DFT results

At the r²SCAN+rVV10 level, Sr2MgBiSb (Cmc2_1, #36) (absolute temperature 600 K) shows a phonon frequency below which 50% of the heat is carried for a grain size of 100 nm of 38 1/cm and a phonon frequency below which 90% of the heat is carried for a grain size of 100 nm of 86 1/cm.